amorphous SiO2 with 2.1 OSiMe3 and 2.1 OH per nm², etch step (*O)3Si(OH) + HF(g) + HF(g) → (*O)2SiF(OH) + *OH + HF(g) (HF breaking the Si-O back bond, with a second HF as the proton's relay), at the Si that starts bonded to O at 1.60, O at 1.61, O at 1.62 and O at 1.65 Å, whose 1.60 Å bond breaks, 1.45 nm² cell; RPBE//r2SCAN+rVV10 (remark: not checked against measurements; one patch of a glass that a learned potential made; one site of one small amorphous model); combined adsorption energy E_ads of both molecules in the pre-reaction complex (negative if favourable): -0.30 eV; reaction energy from separated reactants to separated products: 1.12 eV; net energy change from separated reactants to separated products at the best site located: -0.64 eV; final-state energy relative to the separated reactants (products still adsorbed): 0.99 eV